Simulation summary

At the ωB97M-V/SMD//B3LYP-D4 with no outer waters level, the aqueous [Ba(C6H5O7)(H2O)5]⁻ ion (distorted dodecahedral, singlet, ligand bound by 1 alcohol OH and 2 carboxyl O, protonated at coordinated alcohol O; ligand, in any protonation state: citrate) shows a summed intrinsic-atomic-orbital charge over the citrate ligand of -2.85 e, a ⟨q_IAO⟩ of the H₂O ligands of 0.01 e and an intrinsic atomic orbital (IAO) charge of the most positive hydrogen of 0.424 e.